Calculated properties

At the GGA-PBE level, the (100) facet of copper niobium oxide CuNbO<sub>3</sub> (C2/m, monoclinic) (7.6 Å film) shows a VBM depth below vacuum of 5.72 eV.

According to GGA-PBE, SnGeO4 (P2) has a formation energy of -1.47 eV atom⁻¹.

At the GGA-PBE level, W<sub>2</sub>MoS<sub>8</sub>O (Cmmm, orthorhombic) shows a volume per atom of 26.8 Å³/atom.

At the GGA-PBE level, the (11-20) facet of lead tin selenide PbSnSe<sub>2</sub> (R-3m, rhombohedral) (8.7 Å film) shows a CBM depth below vacuum of 3.68 eV.

At the WC level, the (110) facet of ordered Sc<sub>0.5</sub>Al<sub>0.5</sub>N (P4/mmm, tetragonal) (12.8 Å film) shows a calculated band gap of 1.15 eV.

According to GGA-PBEsol, the (010) facet of ordered Sc<sub>0.6</sub>In<sub>0.2</sub>Al<sub>0.2</sub>N (Imm2, orthorhombic) (4.5 Å film) has a calculated band gap of 1.12 eV.

According to r²SCAN, intermetallic RuRh<sub>3</sub>Al<sub>4</sub> (Im-3m, cubic) has a volume per atom of 13.2 Å³/atom.

At the r²SCAN level, a neutral vacant Mo site (Vac<sub>Mo</sub>) in MoAlB MAB phase (30-atom cell) shows a largest displacement of a host atom of 0.185 Å.

At the GGA-PBE level, the hafnium tin sulfide HfSnS<sub>4</sub> (Imma, orthorhombic) shows a lattice parameter a of 7.324 Å, a length of lattice vector b of 7.428 Å, a length of lattice vector c of 10.62 Å, a density ρ of 4.893 g cm⁻³, a mean nearest-neighbour distance of 2.567 Å and a min. internuclear distance of 2.551 Å.

At the GGA-PBEsol level, the (111) facet of Ge (9.8 Å film, hydrogen-capped) shows a slab thickness between the outermost non-H nuclei of 7.279 Å and a shortest distance between non-H atoms of 2.449 Å.

According to PBE+D3(BJ), Hf substituting for Ti in TiSnS4 (P2/m) (1 in 4) has a lattice parameter a of 5.654 Å, a length of lattice vector b of 3.548 Å, a length of lattice vector c of 6.281 Å, an average distance from the impurity site to the 6 nearest atoms of 2.552 Å and a volume change per atom of 2.565 %.

According to GGA-PBEsol, Fe incorporated on the Ni sublattice (Fe<sub>Ni</sub>) in nickel oxide NiO (R-3m, rhombohedral) (1 in 14) has a lattice parameter a of 2.924 Å, a length of lattice vector c of 7.140 Å, an average distance from the impurity site to the 6 nearest atoms of 2.077 Å and a volume change per atom of 0.748 %.

At the PBE+D3(BJ) level, a sheet of ordered In<sub>0.5</sub>Ga<sub>0.5</sub>S<sub>0.5</sub>Se<sub>0.5</sub> (R3m, rhombohedral) (3 layers) shows a mean nearest-neighbour distance of 2.513 Å, a thickness d from the bottommost to the topmost atom of 21.06 Å and a mean interlayer distance of 8.010 Å.

At the SevenNet-l3i5 (machine-learned potential) level, neutral Ge on the Sb site (Ge<sub>Sb</sub>) (site 1 of 2) in GeSb<sub>2</sub>S<sub>4</sub> (R3m, rhombohedral) (28-atom cell, from the pure elements) (remark: doubtful: it includes the strain energy of another functional's geometry) shows a formation enthalpy of -0.13 eV.

In the lab, bulk HgSe (F-43m) shows a band gap of 0.0 eV (zero-gap material). At the GGA-PBE level, the (110) surface of zinc-blende HgSe (F-43m) (15.5 Å film) (remark: doubtful: the gap is so narrow that the bands may be crossed or inverted) shows a calculated band gap of 0.12 eV.

According to GGA-PBE, the (111) surface of Ru3Pt (Pm-3m) (6.6 Å film) has a work function of 5.17 eV.

At the GGA-PBEsol level, ScInGeSiO<sub>7</sub> (P1, triclinic) shows a mean interatomic distance between indium and its 6 nearest neighbouring atoms of 2.184 Å.

At the MACE-MPA-0 (machine-learned potential) level, the (110) facet of intermetallic MnZn (Pm-3m, cubic) (8.3 Å film) shows an E<sub>surf</sub> of 1.36 J/m^2.

At the GGA-PBE level, a neutral Al vacancy (site 3 of 5) in NbWAl10 (P312) (36-atom cell, from the pure elements) shows a formation enthalpy of 2.02 eV.

According to r²SCAN, the (100) facet of intermetallic PdPtSn<sub>8</sub> (C222, orthorhombic) (6.4 Å film) has a density of states N(E) averaged over approximately E<sub>F</sub> ± 0.2 eV of 0.300 states/eV per atom.

At the GGA-PBEsol level, intermetallic MgAg<sub>2</sub> (Cmcm, orthorhombic) shows a formation energy of -0.19 eV atom⁻¹.

According to GGA-PBE, the (100) facet of Ga<sub>3</sub>NAs<sub>2</sub> (Imm2, orthorhombic) (3.8 Å film) has a calculated minimum direct energy gap of 2.098 eV.

At the r²SCAN level, C incorporated on the N sublattice (C<sub>N</sub>) (site 2 of 6) in gallium scandium aluminum nitride Ga<sub>4</sub>ScAlN<sub>6</sub> (Cm, monoclinic) (1 in 18) shows a lattice parameter a of 11.86 Å, a length of lattice vector b of 3.213 Å, a length of lattice vector c of 7.663 Å, an average distance from the impurity site to the 4 nearest atoms of 2.039 Å and a volume change per atom of 0.762 %.

According to PBE+D3(BJ), a sheet of InSbSe<sub>3</sub> (R3m, rhombohedral) (2 layers) (remark: doubtful) has a CBM depth below vacuum of 4.43 eV.